Computed values

Within optB88-vdW, Cu3Ag3Al2 (P-62m) (remark: doubtful: it includes the strain energy of another functional's geometry) is found to have a formation energy from the elements of -0.07 eV per atom.

Within MACE-MPA-0 (machine-learned potential), the hafnium indium nitride Hf2InN (P6_3/mmc, #194) is found to have a minimum optical phonon frequency ω_min at the Γ point (imaginary modes negative) of 46.53 1/cm.